| formula | space group | case | method | ¹⁴N isotropic hyperfine coupling constant [MHz] | ¹⁴N dipolar HFCC A$_{dip}$ (A∥ = A$_{iso}$ + 2A_dip) [MHz] | ¹⁴N nuclear quadrupole coupling constant [MHz] | Voronoi atomic spin population ρ [electrons] |
|---|---|---|---|---|---|---|---|
| wurtzite AlN | P63mc | Ge on Al's site next to S on N's site, charge -1, spin 1/2, about Cs symmetry, nucleus: N with 4 Al at 1.86 to 1.91 Å, 3.16 Å from the atom with the most spin | PBEsol on HSE06 geometries | 18.9 | 1.35 | -0.23 | 0.040 |